r2SCAN+rVV10 run on C1 Mg1 N2 (I4̄2d) finished: minimum optical phonon frequency at q = 0 = 79 cm⁻¹, wavenumber of the highest vibrational mode at the Brillouin zone center with TO–LO splitting = 2255 cm⁻¹
r2SCAN+rVV10 run on GaSn2Sb (R3m) finished: magnetic moment per atom = 0.00 μB/atom
r2SCAN+U run on Fe1 Mn2 O6 Ru1 (R3̄), (011̄8) facet finished: surface energy per unit area = 1.18 J m-2
PBEsol run on Al1 Co2 S4 (Fd3̄m) finished: bulk modulus K = 125 GPa
r2SCAN+U run on Cu3HgMnAsO6 (C2) finished: density ρ = 6.66 g/cm³
r2SCAN run on C3 Nb3 Sb1 (P4/mmm) finished: volume = 14.6 Å³ per atom
r2SCANh run on CuCd4O5 (I4/m) finished: calculated band gap = 0.40 eV
r2SCAN run on Ba1 O6 Ti1 Y2 (C2/m) finished: volume = 13.6 Å³ per atom
r2SCAN+rVV10 run on Mg1 O3 Te1 (P3̄1c) finished: magnetic moment per atom = 0.00 μB/atom
r2SCAN+U run on zircon-type ScAsO4 (I41/amd), no spin finished: volume = 11.5 Å³ per atom
r2SCAN+rVV10 run on In1 O3 Sb1 (Pccn) finished: volume = 14.3 Å³ per atom
r2SCAN+DMFT at 600 K with a fixed double counting, paramagnetic run on Mg2 S8 Sc1 Ti3 (R3̄m), double counting: fixed, bands: r2scan, kelvin: 600 finished: PM-state E_gap (DMFT) = 0.0 eV, largest long-lived local moment of the paramagnet along a single axis from dynamical mean-field theory = 0.68 Bohr magnetons, max. local √⟨m_z²⟩ (DMFT) = 1.51 Bohr magnetons
r2SCAN run on Mg3Si4(BF4)6F16 (C2) finished: calculated band gap = 8.95 eV
PET-MAD, harmonic, on a structure that the potential relaxed and DFT didn't run on As2 S2 Sr5 (Cmcm) finished: lowest Γ-point optical phonon frequency from a machine-learned potential (negative if imaginary) = 23 cm⁻¹, maximum phonon frequency at Γ from a machine-learned interatomic potential (no NAC) = 238 cm⁻¹, lowest cell-doubling zone-boundary phonon frequency (MLIP, imaginary modes shown as negative) = 19 cm⁻¹, most negative phonon frequency (MLIP, 0 if no imaginary modes) = 0 cm⁻¹, maximum phonon frequency (machine-learning potential) = 260 cm⁻¹, mean phonon frequency ⟨ω⟩ (MLIP) = 132 cm⁻¹
r2SCAN run on Mo1 N2 Ni1 (Amm2) finished: volume = 9.5 Å³ per atom
r2SCAN run on Al2 O3 (R3̄m), (011̄5) facet finished: surface energy per unit area = 0.26 J m-2; vs lab value: Al2 O3 (phase not stated): mean surface energy = 0.905 J/m² (face)